{"compound": "Ca3BN3", "space_group": "P4/mmm", "system": "(110) surface, 5.1 Å film", "method": "HSE06@PBE", "ionization potential [eV]": 3.68}
{"compound": "Si2N2O", "system": "(110) film, about 14 Å thick", "method": "PBEsol+D3", "ionization potential [eV]": 6.72}
{"compound": "TiSiC2", "space_group": "P3m1", "system": "(11-20) surface, 4.9 Å film", "method": "LDA", "ionization potential [eV]": 4.52}
{"compound": "monoclinic Nb2S5", "space_group": "C2", "system": "(100) slab, 11.7 Å thick film", "method": "PBE", "ionization potential [eV]": 6.30}